{"formula": "3C-silicon carbide", "sg": "F-43m", "case": "Si-site Sn (SnSi), neutral point defects, number density 1·10²⁰ cm⁻³", "xc": "r2SCAN + T-matrix and Boltzmann transport", "remark": "this method missed its lab check; may not be converged in the phonon mesh", "phononic thermal conductivity kph at 200 K [W m-1 K-1]": 276, "phononic thermal conductivity kph at 400 K [W m-1 K-1]": 170, "phononic thermal conductivity kph at 600 K [W m-1 K-1]": 123}